DFT results

Calculations on the band of the O-H stretch of weakly hydrogen-bonded OH bonded to In and Si (one mode per cell) at the reacting site before the step In-O-H* + HfCl4 → In-O-HfCl3* + HCl (earlier: InMe3 binds at O-H and loses Me as CH4, then H2O replaces the grafted group's Me with OH, releasing CH4 (twice)) on low-cristobalite SiO2(101) (single-silanol coverage: 4.9 nm⁻²) (slab model with a cell area of 1.6 nm²) with GGA-PBEsol yield an average bond length for the stretching mode of 1.007 Å.